## BaPt2As (I-42d)
HSEsol+SOC results
theoretical band gap: 0.00 eV

## ordered Mg0.5Zn0.5Se (Pmn21)
DFT (r2SCAN) results
theoretical band gap: 2.50 eV

## Ti3Pd2PtIn3 (P-62m), +1.2% uniaxial strain along [0001]
PBEsol+DMFT results
theoretical band gap: 0.00 eV

## Ag6ZnGa (P4/mmm)
hybrid DFT (HSE06) results
theoretical band gap: 0.00 eV

## C6H6F8O6 (C2/c), at 4 GPa
DD-r²SCANH results
theoretical band gap: 9.33 eV

## Cu4In2SnSb (Pm)
hybrid DFT (HSE06) results
theoretical band gap: 0.00 eV

## In2NiAu3Sn3 (P3m1)
DFT-LDA results
theoretical band gap: 0.00 eV

## C6H8N2O2 (P21/c), at 4 GPa
HSE06+D3(BJ) results
theoretical band gap: 2.99 eV

## aluminum vanadate (Cmcm)
DD-RSH-CAM results
theoretical band gap: 6.32 eV

## IrPd5 (C2/m), on the lattice of IrNi5
optB88-vdW results
theoretical band gap: 0.00 eV

## Mg3SnSe2Te2 (R3m), +2.4% biaxial strain in the (11-20) plane, other dimensions held
hybrid DFT (HSE06) results
theoretical band gap: 0.85 eV

## MoWAl2Co4 (Amm2), on the lattice of MoWIr2Co4
DFT (PBEsol) results
theoretical band gap: 0.00 eV